compound	space group	theory	result
Fe2YSi2	I4/mmm	DFT-r2SCAN	mean phonon frequency (Y) 156 cm-1; mean phonon frequency (Fe) 199 cm-1; mean phonon frequency (Si) 322 cm-1
AcSI	R-3m	r²SCAN+rVV10	mean phonon frequency (Ac) 85 cm-1; mean phonon frequency (S) 227 cm-1; mean phonon frequency (I) 70 cm-1
CuMgSe2O6	C2/m	DFT-r2SCAN	mean phonon frequency (Cu) 212 cm-1; mean phonon frequency (Mg) 292 cm-1; mean phonon frequency (Se) 254 cm-1; mean phonon frequency (O) 447 cm-1
β-GaO(OH)	Pmn21	DFT-r2SCAN	mean phonon frequency (Ga) 231 cm-1; mean phonon frequency (O) 487 cm-1; mean phonon frequency (H) 1679 cm-1
BiS2	C2/m	r²SCAN+rVV10	mean phonon frequency (Bi) 73 cm-1; mean phonon frequency (S) 224 cm-1
KNaGdTaO5	P4/nmm	DFT-r2SCAN	mean phonon frequency (K) 110 cm-1; mean phonon frequency (Na) 242 cm-1; mean phonon frequency (Gd) 124 cm-1; mean phonon frequency (Ta) 191 cm-1; mean phonon frequency (O) 420 cm-1
RhSrBaO3	C2/m	DFT-r2SCAN	mean phonon frequency (Ba) 106 cm-1; mean phonon frequency (Sr) 139 cm-1; mean phonon frequency (Rh) 189 cm-1; mean phonon frequency (O) 348 cm-1
In2Ag2GeO6	C2/m	DFT-r2SCAN	mean phonon frequency (Ag) 105 cm-1; mean phonon frequency (In) 174 cm-1; mean phonon frequency (Ge) 266 cm-1; mean phonon frequency (O) 457 cm-1